Q: What does MACE-MPA-0 (machine-learned potential) give for Ba2IrPtO6 (space group Fm-3m)?
A: The V/N is 14.0 Å³/atom.